Computed values

ClKO3 [No. 62] (+6.75% shear strain between [001] and [100]) was studied in LDA, where its electron effective mass equals 3.49 electron masses. A freestanding sheet of MoO8V2 (+0.5% uniaxial strain along a shortest lattice vector) was studied in PBE, where its electron effective mass equals 0.93 electron masses. tantalum pentoxide [No. 139] (at 1.5 GPa) was studied in PBE, where its electron effective mass equals 0.40 electron masses. Within rev-vdW-DF2, C5Si3 [No. 8] (on the lattice of Ge3C5) is found to have an electron effective mass of 0.57 electron masses.